First-principles data

surface reaction MoO2I2(ads) + H(ads) → MoO2I(ads) + HI(ads) on Mo(321) bearing 10.8 preadsorbed H per nm², 1.11 nm² of surface per periodic cell / harmonic transition-state theory on RPBE//rev-vdW-DF2 (remark: the layer rearranges into a higher form than its reference, and a lower one may exist; it may split as it lands; the path's real top is probably higher; only an estimate, as no saddle converged; may be too fast, as any rise to the separated fragments isn't counted) / log10 of the forward rate constant in s⁻¹ at 200 °C, per site at unit coverages -7.5 / log10 of the forward rate constant in s⁻¹ at 300 °C, per site at unit coverages -3.8 / log10 of the forward rate constant in s⁻¹ at 400 °C, per site at unit coverages -1.1
β-gallium oxide in #12, N–Ge complex (NO–GeGa), minimum-energy configuration at every charge state / HSE (remark: not checked against measurements) / relaxation volume in charge state +1 with the Fermi level at the valence band maximum 1.0 Å^3 / relaxation volume for q = +1, E_F at the CBM 8.4 Å^3